- monoclinic zirconia, Pd substitutional on Zr (Pd<sub>Zr</sub>), charge -1, spin 1/2, about C1 symmetry, nucleus: Pd with 6 O at 1.97 to 2.25 Å, part of the defect and with the most spin: PBEsol on HSE06 geometries (remark: transition-metal guests' couplings missed their lab check; the orbital term is left out, and may be large) b(¹⁰⁵Pd) [A∥ = a + 2b] -34.1 MHz